Computed values

With r²SCAN, we obtain for SrAu4Al8Si (I4/mmm) an absorption cross section per particle volume (C_abs/V) for a small sphere immersed in water, 400 to 700 nm of 18 μm²/μm³ and an absorption cross section per particle volume (C_abs/V) for a small sphere immersed in water, 700 to 1350 nm of 7.0 μm²/μm³.
Calculations on Nb2RuZn3 (P6_3/mmc) with r²SCAN yield an absorption cross section per particle volume (C_abs/V) for a small sphere immersed in water, 400 to 700 nm of 11 μm²/μm³ and an absorption cross section per particle volume (C_abs/V) for a small sphere immersed in water, 700 to 1350 nm of 3.7 μm²/μm³.
Calculations on La2Pd3ZnGa4 (P-4m2) with r²SCAN yield an absorption cross section per particle volume (C_abs/V) for a small sphere immersed in water, 400 to 700 nm of 26 μm²/μm³ and an absorption cross section per particle volume (C_abs/V) for a small sphere immersed in water, 700 to 1350 nm of 5.2 μm²/μm³.
With r²SCAN, we obtain for Ca3PdPt2 (Cmmm) an absorption cross section per particle volume (C_abs/V) for a small sphere immersed in water, 400 to 700 nm of 32 μm²/μm³ and an absorption cross section per particle volume (C_abs/V) for a small sphere immersed in water, 700 to 1350 nm of 3.5 μm²/μm³.
Calculations on Sr2Pt2In (Immm) with r²SCAN yield an absorption cross section per particle volume (C_abs/V) for a small sphere immersed in water, 400 to 700 nm of 24 μm²/μm³ and an absorption cross section per particle volume (C_abs/V) for a small sphere immersed in water, 700 to 1350 nm of 8.4 μm²/μm³.
Calculations on Zr2Ti3Ir (R-3m) with r²SCAN yield an absorption cross section per particle volume (C_abs/V) for a small sphere immersed in water, 400 to 700 nm of 12 μm²/μm³ and an absorption cross section per particle volume (C_abs/V) for a small sphere immersed in water, 700 to 1350 nm of 4.6 μm²/μm³.
Calculations on ScTi2ZnC (P4/mmm) with r²SCAN yield an absorption cross section per particle volume (C_abs/V) for a small sphere immersed in water, 400 to 700 nm of 14 μm²/μm³ and an absorption cross section per particle volume (C_abs/V) for a small sphere immersed in water, 700 to 1350 nm of 4.4 μm²/μm³.
Calculations on Ni5SiB (P4/mmm) with r²SCAN yield an absorption cross section per particle volume (C_abs/V) for a small sphere immersed in water, 400 to 700 nm of 15 μm²/μm³ and an absorption cross section per particle volume (C_abs/V) for a small sphere immersed in water, 700 to 1350 nm of 3.7 μm²/μm³.